Computed values

| Crystal | Symmetry | System | Theory | Remark | Result |
|---|---|---|---|---|---|
| FrCdI3 | C2/m | - | PBEsol | - | V/N 46.6 Å^3/atom |
| BaRa3F8 | Pm-3m | - | HSE06 | - | Voigt–Reuss–Hill shear modulus 23.27 GPa; E_VRH 60.99 GPa; excess enthalpy over a mechanical mixture of Fm-3m RaF2 and Fm-3m BaF2 2.281 meV/atom; Voigt-Reuss-Hill Poisson ratio ν_VRH 0.310; isotropic aggregate VP 3.675 km/s; shear sound speed (polycrystalline) 1.927 km/s |
| LaCoO3 | Pnma | - | optB86b-vdW | doubtful: the average over energy may be far from the value at the Fermi level itself, and can even change the other way | near-Fermi-level density of states (DOS, window half-width ≈ 0.4 eV) 0.598 states/eV per atom |
| Y2ScAg | P4/mmm | - | MS-PBEl | - | near-Fermi-level density of states (DOS, window half-width ≈ 0.4 eV) 1.430 states/eV per atom |
| NaCl-type GaTe | - | N atom occupying a Te lattice site (NTe), 1 in 16 | r²SCAN+D3(BJ)-ATM+SOC | doubtful: it includes the strain energy of another functional's geometry | substitutional energy 1.64 eV |
| ordered Mg0.2Cd0.8Se0.4Te0.6(11-20) surface | R3m | 4.5 Å film | HSE03 | - | electron affinity (EA) 3.35 eV |
| BaNiGa3(100) surface | I4mm | 4.4 Å film | r2SCAN | - | near-Fermi-level density of states (DOS, window half-width ≈ 0.2 eV) 0.836 states/eV per atom |
| Co2PtNi9 | P-3m1 | - | EAM (force field) | - | V/N 11.1 Å^3/atom |
| elpasolite Rb2NaNiF6(110) surface | - | 5.9 Å film | r²SCAN+rVV10 | - | electron affinity (EA) 5.13 eV |
| Yb4Rh7Sb6 | Im-3m | Co atom occupying a Rh lattice site (CoRh) (6-fold site), 1 in 14 | PBEsol | - | near-Fermi-level density of states (DOS, window half-width ≈ 0.4 eV) 3.589 states/eV per atom; spin polarisation of the electronic states near the Fermi level -16.63 %; highest spin moment of any atom 0.180 Bohr magnetons |
| ordered InAs0.5Sb0.5(100) surface | P4/nmm | 8.5 Å film | PET-MAD-S 1.6 (machine-learned potential) | - | surface energy 0.41 J m-2 |
| 6H-BaFeO3 | P63/mmc | Si atom occupying an O lattice site (SiO) (site 1 of 2), 1 in 18 | HSE06 | - | near-Fermi-level density of states (DOS, window half-width ≈ 0.4 eV) 0.014 states/eV per atom; total magnetic moment per cell 22 Bohr magnetons; highest spin moment of any atom 4.045 Bohr magnetons |
| Zr2Pt2GaBi(110) surface | I-42d | 6.7 Å film | r2SCAN | - | surface energy 1.68 J m-2 |
| SrSn2Se3(010) surface | Pmc21 | 11.0 Å film | HSE06 | - | surface energy 0.24 J m-2 |
| AgAlSiTe3Se | P1 | - | HSE06 | - | theoretical density 5.013 g/cm³; average nearest-neighbor distance 2.474 Å; cell parameter a 6.052 Å; length of lattice vector b 6.148 Å; c lattice constant 6.964 Å; average distance between Te and its 3 nearest neighbours 2.654 Å |
| ordered Hf0.5Zr0.5As0.5P0.5(11-20) surface | R3m | 7.3 Å film | HSE06 | doubtful: it includes the strain energy of another functional's geometry | surface energy 1.84 J m-2 |
| La3ZnN | - | (11-20)-oriented film, about 11 Å thick (on the ordered crystal's own axes), with Lu for the outermost La | SG4 | - | E_vac − EF 2.51 eV |
| MnFeCo6Ni6 | P-6 | - | HSE06 | - | magnetic moment 1.58 μB per atom |
| TiMoSe4 | Cm | - | HSE06+D3(BJ) | doubtful: it includes the strain energy of another functional's geometry | ΔEf -0.85 eV/atom |
| RaMn2O3 | C2/m | Cr atom occupying a Mn lattice site (CrMn), 1 in 12 | r2SCAN | - | cell parameter a 5.674 Å; length of lattice vector b 10.88 Å; c lattice constant 3.692 Å; average nearest-neighbor distance at the 5-coordinate dopant site 2.100 Å; change in average atomic volume -0.259 % |
| UPt2Sn | P63/mmc | - | MACE-MPA-0 (machine-learned potential) | - | V/N 22.2 Å^3/atom |
| AgS2 | Fmmm | 2D slab, 2 layers | rVV10 | - | near-Fermi-level density of states (DOS, window half-width ≈ 0.2 eV) 0.149 states/eV per atom |
| Mg2Ga(10-10) surface | P-62m | 9.4 Å film | PBEsol | - | near-Fermi-level density of states (DOS, window half-width ≈ 0.2 eV) 0.331 states/eV per atom |
| Ti2WGe2 | P4/mbm | neutral H interstitial defect (H_i), 30-atom cell, from the pure elements | r²SCAN+SOC | doubtful: it includes the strain energy of another functional's geometry | defect formation energy -0.29 eV |
| Ti2TaRu3 | Cmmm | - | PBEsol | - | V/N 14.6 Å^3/atom |
| HfTi2CrC4(010) surface | C2/m | 7.7 Å film | HSE06 | - | near-Fermi-level density of states (DOS, window half-width ≈ 0.2 eV) 0.125 states/eV per atom; spin polarisation of the electronic states near the Fermi level -12.62 %; highest spin moment of any atom 2.380 Bohr magnetons |
| In3Te2 | - | (11-20) film, about 9 Å thick, with Sc for the outermost In | HSE06 | - | computed E_gap 0.72 eV |
| Rb2AgLiTe2 | P-4m2 | - | HSE06 | - | V/N 32.9 Å^3/atom |
| ordered Hf0.5Zr1.5TaN3 | Cm | neutral antisite Zr on the Ta sublattice (ZrTa) (site 2 of 2), 36-atom cell | BEEF-vdW | - | near-Fermi-level density of states (DOS, window half-width ≈ 0.4 eV) 0.334 states/eV per atom |
| InGa3Al2As6 | P1 | neutral interstitial As (As_i), 24-atom cell, from the pure elements | PBEsol | - | defect formation energy 2.86 eV |
| WIr2Al8 | Immm | - | HSEsol+SOC | - | computed E_gap 0.00 eV |
| ordered In0.75Al0.25P0.625As0.375 | P1 | neutral missing As atom (VAs) (next to 1 Al and 3 In), 32-atom cell, from the pure elements | HSE06 | doubtful: it includes the strain energy of another functional's geometry | defect formation energy 3.35 eV |